Simulation summary

crystal; space group; system; functional; remark; result
clean W(110) surface; -; O atom (bonded to C, and to 2 W of the surface) of intact adsorbed EtCOOH, adsorbate coverage of 0.88 per nm²; RPBE ΔSCF on r2SCAN+rVV10 geometries; its lab check passed, but had no case like this; core-level O 1s binding energy (from the Fermi level, calibrated to one measured line) 531.60 eV
bare Pt(111); -; butanethiol adsorbed, 1.07 nm² cell; r2SCAN+rVV10; its electronic state is in doubt; "change in the cell's dipole moment on adsorption (positive if its positive end points outward) 0.73 e Å; change in work function on adsorption -1.24 eV; zero-point correction to the adsorption energy 0.01 eV; harmonic entropy of adsorption (250 °C, 1 bar) -188 J/(mol K)"
single gas-phase pair of neutral I and Os atoms; -; lowest state identified, spin-unrestricted SCF; scalar-relativistic ωB97M-V; unlike r2SCAN's; net number of unpaired spins (1.2 Å apart) 1
wurtzite AlN with Zn on 8.33% of the cation sites and Hf on 8.33% of the cation sites; -; (0001) film at 0% biaxial strain, one quasi-random Al40Zn4Hf4N48 cell, single domain; r2SCAN+rVV10; this method missed its lab check; piezoelectric constant d33,f of a clamped film (along its normal) 5.43 pm/V
gas-phase reaction GaEt3 + NH3 → GaEt2(NH2) + C2H6; -; -; transition-state theory on r2SCAN-D4//PBE0-D3(BJ); "not checked against measurements; the barrier from the reactants' complex may be much higher"; "log10 of the rate per molecule in s⁻¹ under 100 Pa of the co-reactant (200 °C) -3.3; log10 of the rate per molecule in s⁻¹ under 100 Pa of the co-reactant (300 °C) -2.2; log10 of the rate per molecule in s⁻¹ under 100 Pa of the co-reactant (400 °C) -1.4"
C on Si's site near the interface of SiO2 on the polar faces of 4H-SiC; -; 5.8 Å into the 4H-SiC from interface 1, the Si face, (0001), of 4H-SiC against SiO2, at a site bonded to 4 C; r²SCAN; "one site in one model; the same calculation in HSE06 missed its lab check"; effective correlation energy U (charge 0) 3.46 eV
GaAs; F-43m; in tension along [211], other stresses relaxed; r²SCAN; not checked against measurements; engineering tensile strain at the peak stress 17.5 %
surface reaction HN(CH3)2* → CH3NHCH2* + H* on the Ni-terminated δ-Ni2Si(100) surface (axes b < a < c); -; -; rev-vdW-DF2; -; "C-H distance in the transition state (breaking bond) 1.62 Å; magnitude of the transition state's imaginary frequency (rigid slab) 942 cm-1; net Bader charge on the adsorbate in the transition state -0.08 e; zero-point correction to the forward barrier -0.16 eV"
aqueous exchange reaction with reactants H3PO4 + Zr(OH)3(OZr(OH)3) and products Zr(OH)3(OP(O)(OH)2) + Zr(OH)4; -; undissociated species, c = 1 mol/L, pure H2O as implicit solvent only; PBE0-D3(BJ)/SMD//B3LYP-D4; checked against only a few measurements; Gibbs energy of reaction at 25 °C -18.8 kJ/mol
β-Si3N4(0001) (6.0 OH/nm², 6.0 NH/nm²); -; ordered monolayer of the silanetriol C18H40O3Si (O-H* + R-Si(OH)3 → O-Si(OH)2R* + H2O, R = octadecyl), surface density 4 molecules per nm², 2 in each cell; rev-vdW-DF2; "this kind of calculation missed its lab check; such changes were mostly too negative; the silanes aren't cross-linked"; change in work function on coating (the step in the vacuum level, with no band bending) -1.43 eV
BN; F-43m; Mn on B's site, in its lowest form at each charge; DD-r2SCAN; "the spin is unsure; not checked against measurements"; "lowest principal value of the elastic dipole (positive if it expands the crystal) (charge 0) 19.9 eV; middle principal value of the elastic dipole (positive if it expands the crystal) (charge 0) 29.8 eV; highest principal value of the elastic dipole (positive if it expands the crystal) (charge 0) 29.8 eV"
non-crystalline In–Ga–Zn oxide with [In]:[Ga]:[Zn] = 1:2:1; -; "In atom (with a share of the trapped electrons; neighbours O at 2.09, 2.12 and 2.21 Å; nearest metal Ga at 2.56 Å; 6.19 Å from the defect) at interstitial H (charge -1; as a hydroxyl; nearest metals Zn at 2.3 Å, Ga at 2.4 Å, Zn at 2.9 Å, In at 2.9 Å and Ga at 3.0 Å)"; r²SCAN; "not checked against measurements; a learned potential made the glass; metals trap two of the electrons, and in HSE06 such forms are almost never as stable as charge +1; includes a lasting rearrangement of the glass; without the cell's charged background, about 0.2 eV higher per unit of positive charge; with the core hole its sign may differ"; "initial-state In 1s binding-energy shift (relative to its element's mean in the defect-free film) 0.28 eV; initial-state In 1s binding-energy shift (relative to the same atom without the defect) 0.48 eV"